Crystal & Space group & System & Method & Remark & Result \\
\hline
oxidation of the Si–H bond in SiF$_3$-H by H$_2$O$_2$ in aqueous solution & - & microsolvated by 3 additional H2O, c(etchant) = 1 mol/L, oxidation in multiple steps & r2SCAN-D4/SMD//B3LYP-D4 & this method missed its lab check; no saddle was found, so a constrained structure stands in for it; in ωB97M-V/SMD it lies below a neighboring minimum, so is no barrier from that side & G$_{rel}$ of the Si–O bond-forming, H-transfer transition state TS1 (25 °C, zero at separated reactants) 21.6 kJ mol⁻¹ \\
S at the Σ5 (310)[001] symmetric tilt grain boundary in fcc Rh & - & interstitial, 1.09 solute atoms per nm² & r2SCAN & - & nearest-neighbor S-Rh distance (shortest) 2.25 Å; Bader charge on the sulfur solute -0.35 e; normal expansion relative to the clean grain boundary 0.11 Å \\
β-Si$_3$N$_4$ & - & Si on the N site, minimum-energy configuration at every charge state & DD-r2SCAN & not checked against measurements & trace of the relaxation volume tensor for q = +2, E$_F$ at the VBM 14.6 Å3; relaxation volume in charge state +2 with the Fermi level at the conduction band minimum 19.1 Å3 \\
a-In-Zn-O (cation ratio In:Zn = 1:3) & - & O atom (bonded to 2 In and 2 Zn; 3.49 Å from the defect) at interstitial H (charge -1; as a hydroxyl; nearest metals Zn at 2.2 Å, Zn at 2.3 Å, In at 2.5 Å, In at 2.6 Å and In at 2.6 Å) & r2SCAN & such values missed their lab check; a learned potential made the glass; it may ionize in a larger cell; metals trap two of the electrons, and in HSE06 such forms are almost never as stable as charge +1; includes a lasting rearrangement of the glass & ¹⁷O quadrupole coupling constant (C_Q) 2.86 MHz; electric field gradient asymmetry parameter 0.57 \\
clean tungsten (110) surface & - & reaction HfCl4 → HfCl3* + Cl* at a full inhibitor layer of trimethoxy(propyl)silane (bound by Si(nPr)(OMe)3 → SiC5H13O2* + CH2O* + ½ H2; 2.0 per nm²), less one molecule per cell,, surface cell area 1.48 nm² & r2SCAN+rVV10 & not checked against measurements; the reference layer relaxed to a lower form & ΔE‡ relative to the separated reactants -2.92 eV; shift of the transition-state energy by the inhibitor, inhibited less uninhibited surface, each at its best site 0.10 eV; final-state energy with products adsorbed, relative to reactants at infinite separation -3.06 eV \\
baddeleyite-type HfO$_2$ & - & Ni atom occupying a Hf lattice site, total magnetic moment 2 μB for q = 0 and 1 μB for q = -1 & r2SCAN & the spin is unsure; this method missed its lab check & E(-/0) - E$_{VBM}$ 0.31 eV; E$_{CBM}$ - E(-/0) 4.27 eV \\
CH$_3$(ads) on Ru(10$\bar{1}$1) & - & supercell area of 0.93 nm² & rev-vdW-DF2 & - & Φ(θ = 1.1 nm⁻²) 4.80 eV; average Bader charge per adsorbate at a coverage of 1.1 nm⁻² -0.29 e; Φ(θ = 3.2 nm⁻²) 4.12 eV; average Bader charge per adsorbate at a coverage of 3.2 nm⁻² -0.32 e; Φ(θ = 5.4 nm⁻²) 3.82 eV; average Bader charge per adsorbate at a coverage of 5.4 nm⁻² -0.33 e \\
gaseous SiHFBr2 & - & name: dibromofluorosilane & B2GP-PLYP-D3(BJ)//ωB97X-D3(BJ) & - & IP_vert 11.01 eV; AIE 10.56 eV \\
solution-phase equilibrium NO$_3$⁻ + [Sn(H$_2$O)$_5$]²⁺ ⇌ [Sn(NO$_3$)(H$_2$O)$_3$]⁺ + 2 H$_2$O (solvent: water) & - & ligand, in any protonation state: nitrate & ωB97M-V/SMD//B3LYP-D4 with no outer waters & this method missed its lab check; the method's mean absolute error on like measurements is 8.1 log units & decadic logarithm of the complexation constant at 25 °C 3.7; standard free energy of reaction (ΔG°_r, 25 °C) -21.3 kJ mol⁻¹ \\
gaseous B(SiH3) & - & name: (silyl)boron & ωB97M-V//ωB97X-D3(BJ) & not checked against measurements; a structure keeps a stray imaginary mode & IP_vert 8.45 eV; AIE 8.23 eV; EA (vertical) 0.73 eV; EA (adiabatic) 0.91 eV \\
gas-phase dissociative ionization e⁻ + SiH3(Me-amd) → SiH3⁺ + Me-amd + 2 e⁻ & - & Me-amd: N,N'-dimethylacetamidinato & CCSD(T)//ωB97X-D3(BJ) & not checked against measurements & reaction threshold energy from thermochemistry at 0 K 12.03 eV \\
alpha-cristobalite SiO$_2$ (101) surface, single silanol coverage 4.9 /nm² & - & reaction O-WF5* + NH3 → O-WF4(NH2)* + HF (co-reactant's ligand exchange; following O-H* + WF6 → O-WF5* + HF; the grafted W is bonded to one O of the surface), 1.63 nm² supercell & r2SCAN+rVV10 & this method missed its lab check on barriers; a higher saddle may lie on the way; a lower path may exist & activation energy from the adsorbed state 1.15 eV; ΔE$_{TS}$ with reactants at infinite separation as reference 0.30 eV; reverse barrier from an intermediate 0.52 eV \\
Sb substituting for Si at the coincidence interface of tetragonal MoSi2(110) with Si-terminated 3C-SiC(111) & - & one impurity atom per 0.71 nm², near-coincidence match of 4:9 surface cells, in-plane rotation 0.1°, misfit accommodated by straining SiC -2% and -2.3% & PBEsol & the same calculation in r2SCAN missed its lab check; an idealized interface, with no sites tried inside the SiC & change in Griffith work of interfacial separation per solute atom (Rice-Wang, negative if embrittling), solute on the MoSi$_2$ fracture surface -1.23 eV \\
TiN & #225 & Ar interstitial, most stable site, Ar takes a site of N and pushes that atom out, Ar next to 6 N and 6 Ti, host N displaced off the lattice sites & r2SCAN & rough, from a coarse k-mesh & defect relaxation volume 25.0 Å3 \\
m-ZrO$_2$ & - & O self-interstitial complexed with a H interstitial, charge +1, at a 3-fold site of O, C1 symmetry, atom: the defect's H, with 1 O and 1 Zr as neighbours & r2SCAN & - & Einstein frequency along the stiffest axis (all other atoms fixed) 3457 cm⁻¹; middle principal Einstein frequency of the atom with the rest of the lattice held fixed 853 cm⁻¹; ν̃_E (softest axis, all other atoms fixed) 764 cm⁻¹ \\
scandium-doped tetragonal Hf$_{0.5}$Zr$_{0.5}$O$_2$ (space group P42/nmc) with Sc on 6.25% of its cation sites and compensating vacancies on 1.56% of its O sites & - & epitaxial constraint: polar phase (111), biaxial strain +2%, orientation of lowest energy for this phase, 1 SQS, Hf$_{15}$Zr$_{15}$Sc$_2$O$_{63}$ & r2SCAN & not checked against measurements; the tetragonal cell is distorted, and is tetragonal only on average & mean electronic dielectric constant 4.82 \\